Calculated properties

At the r2SCAN level, As2CaMnNi (#119) shows a resistivity times mean free path along worst axis of 20.2 ×10⁻¹⁶ Ω m² and a spin polarisation of current of 63 %.
At the r2SCAN+rVV10 level, TmPaS4 (P2/m) shows a nearest neighbours (Pa–S) of 2.60 Å and a nearest neighbours (Tm–S) of 2.70 Å.